Calculated properties

Within r2SCAN+U, GaO9V3 (space group C2/c, No. 15) is found to have a highest zone-centre line's slope with pressure of 3.32 cm⁻¹ per GPa, a highest zone-centre line's Grüneisen parameter of 0.14, a highest Raman-active line's slope with pressure of 3.32 cm⁻¹ per GPa, a least Grüneisen parameter of a zone-centre line above 50 cm⁻¹ of -1.33, a bulk modulus under hydrostatic pressure of 42 GPa and a highest vibration at Γ, without the longitudinal shift of 1043 cm⁻¹. Within r2SCAN with the gap of HSE06, with independent particles, α-SrSiO3 (space group C2/c) is found to have a highest principal long-wave refractive index of 1.63 and an energy of the single oscillator that stands for its dispersion of 13.1 eV.